HSE predicts that Hf1 Mo1 Ta1 W1 (Pmmm) (lattice fixed to that of TiTaWMo) has a softest optical mode frequency at q = 0 (negative if unstable) of 128.4 1/cm.
PET-OMat-S (machine-learned potential) gives In1 Ir4 Y1 (F-43m) a softest optical mode frequency at q = 0 (negative if unstable) of -59.11 1/cm.
GGA-PBEsol gives corundum vanadium trioxide (R-3c) (-1% isotropic strain within the (11-20) plane) a softest optical mode frequency at q = 0 (negative if unstable) of 222.7 1/cm.
r²SCAN+D3(BJ) predicts that O1-nickel(IV) oxide (uniaxial strain ε = -0.75% along [1-100]) has a softest optical mode frequency at q = 0 (negative if unstable) of 530.5 1/cm, a mean κ<sub>lat</sub> (T = 300 K) of 259.4 W m-1 K-1, a κ<sub>lat</sub> ⊥ c at 300 K of 387.2 W m-1 K-1, a c-axis lattice thermal conductivity at 300 K of 3.892 W m-1 K-1 and a κ<sub>l</sub>,avg (300 K, no isotope scattering) of 316.5 W m-1 K-1.
GGA-PBEsol predicts that VPd2Pt (P4/mmm) (-2.4% biaxial strain in the (100) plane) has a softest optical mode frequency at q = 0 (negative if unstable) of 116.9 1/cm.
PET-OMat-S (machine-learned potential) gives Ag2 Ge1 Hg1 S2 Se2 (Fmm2) a softest optical mode frequency at q = 0 (negative if unstable) of 20.15 1/cm.
GGA-PBEsol gives Cs1 La1 Te2 (R3m) a softest optical mode frequency at q = 0 (negative if unstable) of 49.31 1/cm.
GGA-PBEsol gives As1 B3 P1 Sb1 (P3m1) (-2.25% isotropic strain within the (0001) plane) a softest optical mode frequency at q = 0 (negative if unstable) of 101.9 1/cm, a mean κ<sub>lat</sub> (T = 300 K) of 235.9 W m-1 K-1, a κ<sub>lat</sub> ⊥ c at 300 K of 293.0 W m-1 K-1, a c-axis lattice thermal conductivity at 300 K of 121.7 W m-1 K-1 and a κ<sub>l</sub>,avg (300 K, no isotope scattering) of 279.0 W m-1 K-1.
GGA-PBEsol gives Ga1 Ir2 Mg1 (P4/mmm) (-0.75% isotropic strain within the (100) plane) a softest optical mode frequency at q = 0 (negative if unstable) of 84.25 1/cm.
LDA gives Br1 Cl5 Cs1 Ge1 Tl1 (Imm2) a softest optical mode frequency at q = 0 (negative if unstable) of 21.81 1/cm.
GGA-PBEsol predicts that SrZnO2 (R-3m) (-2% biaxial strain in the (10-10) plane) has a softest optical mode frequency at q = 0 (negative if unstable) of 117.7 1/cm, a relative permittivity ε<sub>r</sub> (electronic contribution, averaged over directions) of 3.468 and a mean long-wavelength refractive index of 1.862.
r²SCAN predicts that Co1 Cu1 Ti1 W1 (Pmmm) (uniaxial strain ε = +2% along [001]) has a softest optical mode frequency at q = 0 (negative if unstable) of 136.5 1/cm.